DFT results

## sapphire (Al2O3), pair made of gallium substituting for aluminum and hafnium substituting for aluminum, lowest-energy configuration for each charge state
DFT-r2SCAN results
remark: not checked against measurements
V_rel (q = -1, E_F = VBM): 21.5 Å3
V_rel (q = -1, E_F = CBM): 13.6 Å3
change in formation energy per unit tensile biaxial strain in the (001) plane for charge state -1 with the Fermi level at the valence band maximum: -708 meV/%
∂E_form/∂ε for [100] uniaxial loading with free lateral relaxation, tensile strain positive, charge -1, Fermi energy at the VBM: -250 meV/%

## NbSi2 in P6222, H trapped at a vacancy of Si, H next to 1 Si and 1 Nb
RPBE on rescaled r²SCAN geometries results
remark: not checked against measurements
vacancy trapping energy of interstitial hydrogen neglecting zero-point energy (positive when trapping is favorable): 0.83 eV
E_b(H–vacancy) for interstitial H (positive = bound, incl. r²SCAN ZPE): 0.84 eV

## cubic BP, lanthanum substituting for boron, q = +1, S = 1/2, La displaced from the lattice site
r²SCAN + T-matrix results
remark: not checked against measurements; leaves out scattering by the defect's spin or reorientation; rough, as its electronic state depends on the k-points; rough, as an atom is too loosely held to be harmonic
lowest resonant phonon-scattering frequency, sharp or broad, from the scattering phase shifts: 1.2 THz

## ZnSe (F-43m) with 6.25% of the Zn atoms replaced by In (1.4×10²¹ cm⁻³), neutral dopants on a regular lattice, r2SCAN cell of the dopant-free crystal, SOC off
HSE06 on r²SCAN geometries results
remark: not checked against measurements
calculated band gap E_g of the undoped host: 2.377 eV

## amorphous-phase HfSiO4, reaction Hf-O + H2S → Hf-SH + H-O of one molecule with one Hf-O bond, scission of a representative 2.02 Å bond, with 6 O around the attacked hafnium and 3 Hf around the leaving oxygen, whose other bonds lie 113° and 147° from it
r²SCAN+rVV10 results
remark: not checked against measurements; a learned potential made the glass; other bonds change too; the search is unsure in glasses with a metal; includes a lasting rearrangement of the glass
pre-reaction complex (PRC) formation energy from the free gas molecule and the empty glass host: 0.50 eV

## otherwise clean GaAs(111)A-2×2, reaction H2(g) + Cl* → H* + HCl(g) (exchange with a surface group; the molecule's H atom bonds to the surface group's Cl atom, and the rest of the molecule stays on the surface) at a surface Ga atom, a neighbouring As bears H, 1.66 nm² cell
rev-vdW-DF2//r²SCAN+rVV10 results
remark: not checked against measurements
adsorption energy before reaction (negative if bound): -0.07 eV
energy change on going from the separated reactants to the separated products: 1.18 eV
reaction energy excluding product desorption (separated reactants to adsorbed products): 0.84 eV
E_des (product): 0.33 eV

## hexagonal La2O3 in P-3m1, Hf on La's site next to Zr on La's site, charge 0, on the O site with 4 La at 2.37 to 2.45 Å
DFT-r2SCAN results
Bader charge of one O atom 1.3 Å from the defect center: -1.37 e
Bader charge of one O atom 1.6 Å from the defect center: -1.38 e
mean QTAIM charge q(O) of 2 atoms 2.7 Å from the centre of the defect: -1.38 e
mean QTAIM charge q(La) of 2 atoms 2.8 Å from the centre of the defect: 2.10 e
mean QTAIM charge q(O) of 2 atoms 3.1 Å from the centre of the defect: -1.37 e
mean QTAIM charge q(O) of 2 atoms 3.6 Å from the centre of the defect: -1.40 e

## PdSi (100) in Pnma, no. 62, MnP-type structure, axes b < a < c, 16.7 Å slab, relaxed in the 1×1 cell, a corrugated cut whose sides interlock by 0.03 Å, with Pd outermost on both sides, for the Si atom 0.07 Å below the outermost atom
DFT-r2SCAN results
z − z_bulk (z along the outward surface normal): 0.84 Å
lateral displacement relative to the bulk-terminated position: 1.10 Å
Bader charge: 0.30 e
minimum Si-Pd distance: 2.525 Å

## gallium zinc oxide (amorphous, 1 Ga per 1 Zn), O atom (bonded to 2 Ga and 1 Zn; 3.15 Å from the defect) at interstitial H (charge -1; as a hydroxyl; nearest metals Zn at 2.2 Å, Zn at 2.3 Å, Zn at 2.4 Å, Zn at 2.5 Å and Zn at 2.8 Å)
DFT-r2SCAN results
remark: such values missed their lab check; a learned potential made the glass; metals trap two of the electrons; includes a lasting rearrangement of the glass
¹⁷O quadrupolar coupling constant C_Q: 5.37 MHz
quadrupolar asymmetry: 0.68

## Ta4N3 in I4/mmm, no. 139, zinc interstitial, defect rock salt, vacancies ordered
DFT-r2SCAN results
QTAIM atomic charge q(Zn): -1.09 e
Zn magnetic moment: 0 Bohr magnetons
relaxation volume: 12.7 Å3
minimum Zn-Ta distance: 2.33 Å

## baddeleyite-type HfO2, pair made of tungsten substituting for hafnium and the hafnium vacancy, charge -1, spin 1/2, about C1 symmetry, nucleus: O with 3 Hf at 2.05 to 2.15 Å, 2.57 Å from the atom with the most spin
r²SCAN on HSE06 geometries results
remark: this charge is never the stable one; in a test radical the isotropic part was over 25% off the all-electron value
¹⁷O isotropic hyperfine coupling constant: -17.6 MHz
¹⁷O anisotropic hfi parameter (A∥ − a)/2: -13.8 MHz

## Ni5Al3 in Cmmm, no. 65, random substitution of aluminum by nickel, starting from ferromagnetic order, with defects on 17% of aluminum positions, or 6.2 out of 100 sites in the crystal
r²SCAN on PBEsol geometries results
remark: this functional tends to overestimate metals' moments
N(E_F): 0.48 states/(eV atom)